Formula; Functional; Result
Pb (111) on Zn2V2O7 (021); r2SCAN+rVV10; "shortest distance across 2.46 Å; interface dipole -1.84 eV"
P4/nmm BaZrN2(001) on P4mm PbTiO3(210); r2SCAN+rVV10; "shortest distance across 1.90 Å; interface dipole -1.81 eV"
Tb (0001) on Ho (0001); r2SCAN+rVV10; "work of separation 2.55 J/m²; shortest distance across 3.49 Å; contact potential 0.0105 eV"
Cu (110) on TiO2 (100) [P42/mnm]; r2SCAN+rVV10; "shortest distance across 1.94 Å; interface dipole -0.912 eV"